Simulation summary

## orthorhombic ordered Cd₀.₂Hg₀.₈Se₀.₆Te₀.₄ (space group Imm2), +1.6% biaxial (001) strain at constant perpendicular cell length
PET-OMat-S (machine-learned potential) results
remark: without LO-TO splitting
highest zone-center phonon: 149 cm⁻¹